Calculations on MnGa(110) [P4/mmm] grown on Li3N(10-10) [P6/mmm] with r²SCAN+rVV10 yield a shortest distance across of 2.14 Å and an interface dipole of 3.09 eV.
With r²SCAN+rVV10, we obtain for MgAg(110) [Pm-3m] grown on VFeSb(110) [F-43m] (remark: this method failed a lab check: work of separation) a work of separation of 2.31 J/m².